When GdScO3 in #185 is calculated with DFT-r2SCAN (remark: the magnetic order is undecided), the largest atomic moment is 6.86 μB, the magnetisation is 0.40 T and the lead of parallel spins over the best other order is -4 meV per magnetic atom.